Simulation summary

* ZnNi2Ge (Fm-3m, no. 225): G0W0@r2SCAN hot-electron lifetime at 2 eV (G0W0) 10.0 fs, G₀W₀ IMFP for 2 eV electrons 6.4 nm, G₀W₀ IMFP for 5 eV electrons 2.8 nm, G0W0 hole lifetime at 2 eV 3.6 fs, hole λ_inel (2 eV, G₀W₀) 0.5 nm
* Be4Ba3Si4B4O21 (P21, no. 4): r²SCAN calculated density 4.19 g cm⁻³, formation energy with respect to competing phases 13 meV atom⁻¹, cohesive energy Ec 6.48 eV/atom
* Ir3AgO8 (P2, no. 3): r²SCAN volume 11 A^3/atom
* Ga2ZnSiSb4 (Pmn21, no. 31): HSE06+D3 total magnetic moment per atom 0.0 Bohr magnetons per atom
* Cu4ZnTa2SbO12 (P1): r2SCAN+U total magnetic moment per atom 0.0 Bohr magnetons per atom
* Mg3ZnO4 (Pm-3m): r2SCAN's bands fitted to HSE06's (with spin-orbit coupling) SOC-included HSE06 gap of the input bands 4.20 eV
* NdB2C (Pmma, no. 51): r²SCAN formation energy per atom -0.5 eV/atom
* SnTlO3 (Pm-3m, no. 221): r2SCAN+rVV10 total magnetic moment per atom 0.0 Bohr magnetons per atom
* NiO2 (P42/mnm, no. 136): r²SCAN calculated density 5.79 g cm⁻³, cohesive energy Ec 4.20 eV/atom, density of states at the Fermi level 0.75 per eV per atom
* Ti3ZrN3 (Cm, no. 8), spin-orbit: if heavy: r²SCAN ω_log (r2SCAN, with any SOC correction) 34.4 meV, clean-limit London penetration depth (r2SCAN, with any spin-orbit correction) 64 nm, clean-limit coherence length (r2SCAN, with any SOC correction) 218 nm, superconducting gap variation across the Fermi surface (r2SCAN, SOC-corrected where applicable) 59 %, r2SCAN λ⟨ω²⟩ with spin-orbit correction where applied 872 meV²
* CaSiTeO6 (P312, no. 149): r²SCAN total magnetic moment per atom 0.0 Bohr magnetons per atom
* Al9Mg5YC10 (P1, no. 1): r2SCANh optical dielectric constant 7.63, lowest zone-centre optical mode frequency 151 cm⁻¹, maximum phonon frequency ω_max at Γ (with NAC) 825 cm⁻¹
* GeSiTe3 (P-3, no. 147), temperature: 600, bands: hse06, carriers: electrons, doping: 19: strained cells' stresses (r2SCAN+rVV10) longitudinal elastic constant supplied to AMSET 29 GPa
* Hf3YS6 (C2/m, no. 12): r2SCAN+rVV10, for the best-conducting or the mean polarisation lowest plasmon energy ħω_p (highest-conductivity or averaged polarization) 1.95 eV
* CuBe4Si (F-43m), spin-orbit: if heavy: linear response in r2SCAN EPC constant λ (r2SCAN, SOC-corrected where applicable) 0.59
* Tc3Sc5B4 (Pmmm, no. 47): r²SCAN highest magnetic moment on any atom 0.69 Bohr magnetons, magnetisation μ0M 0.00 T, magnitude of the spin polarisation of the Fermi-level density of states 0.00 %, energy gain of the FM state over the most stable alternative spin configuration -4 meV per magnetic atom
* SnTe2 (P-3m1, no. 164): r2SCAN, intrinsic part, bands filled at 300 K σSH (r2SCAN, spin ∥ spin current) 25 ħ/e S/cm, intrinsic spin Hall conductivity calculated with r²SCAN 81 ħ/e S/cm
* ScV4C4H (I4/m), (001) surface: r²SCAN specific surface energy 1.7 J/m²
* Li4Mg2GaAl (R3m): r²SCAN total magnetic moment per atom 0.0 Bohr magnetons per atom
* Ba3PdSc2O7 (P4/mmm): HSE calculated Eg^dir 0.92 eV
* Nb6MgO16 (P1, no. 1), temperature: 300: r²SCAN r2SCAN BTE lattice thermal conductivity along c at 300 K 1.95 W/mK
* Bi2PbTe2Se2 (R-3m, no. 166): HSE06+D3 formation energy per atom -0.4 eV/atom
* ordered ZnI0.5Br2.5 (C2, no. 5), (110) surface plane: r²SCAN specific surface energy 0.2 J/m²
* ordered In0.4Al0.6As (I-4m2, no. 119): r2SCANh formation energy per atom -0.5 eV/atom
* Ni2ThSi2 (P4/nmm, no. 129): r²SCAN bulk modulus B 162 GPa
* La2O4 (Immm, no. 71): r²SCAN optical dielectric constant 3.78, lowest zone-centre optical mode frequency 113 cm⁻¹, maximum phonon frequency ω_max at Γ (with NAC) 868 cm⁻¹, total width of the hyperbolic bands 260 cm⁻¹, frequency of the softest polar mode 171 cm⁻¹
* Sr2LaAlO5 (P21/c), temperature: 300: HSE BTE-calculated κ_latt in the direction of easiest heat flow at 300 K (DFT-HSE06) 2.33 W/mK, mean phonon thermal conductivity κph at 300 K for isotopically pure material (Boltzmann transport, HSE06) 2.01 W/mK, fraction of the scattering of heat-carrying phonons arising from four-phonon (4ph) processes in an HSE06 Boltzmann transport calculation at 300 K 9.5 %, phonon mean free path at 50% cumulative lattice thermal conductivity at 300 K (BTE, HSE06) 19.6 nm, HSE06 lattice thermal conductivity in the a direction at 300 K from the phonon BTE 1.77 W/mK, HSE06-BTE κl ∥ b at 300 K 1.93 W/mK
* PbCaSe2 (R-3m, no. 166): r2SCAN+rVV10 shear modulus 32 GPa, tensile modulus 81 GPa
* Ti4LaSr3N8 (Cmm2, no. 35): r²SCAN calculated density 5.11 g cm⁻³, formation energy with respect to competing phases 26 meV atom⁻¹, cohesive energy Ec 5.76 eV/atom, density of states at the Fermi level 0.25 per eV per atom
* NbZrMnK5O5F6 (P-421m, no. 113): r2SCAN+U+rVV10 formation energy per atom -3.1 eV/atom
* GaO (Pbca, no. 61): r²SCAN formation energy per atom -1.8 eV/atom
* RuMgGdB6 (Pmma, no. 51): r²SCAN bulk modulus B 204 GPa